DFT results

Calculations on a Ga atom (bonded to 4 O; 2.53 Å from the defect) at interstitial H (charge -1; as a hydroxyl; nearest metals Ga at 2.4 Å, Zn at 2.5 Å, Ga at 2.5 Å, Zn at 2.7 Å and Zn at 2.8 Å) in InGaZnO4 quenched into the amorphous state at 3 K ps⁻¹ with HSE06 on r2SCAN geometries (remark: such values missed their lab check; a learned potential made the glass; it may ionize in a larger cell; metals trap two of the electrons, and in HSE06 such forms are almost never as stable as charge +1; includes a lasting rearrangement of the glass) yield a ⁷¹Ga NMR quadrupolar coupling parameter C_Q of -18.7 MHz.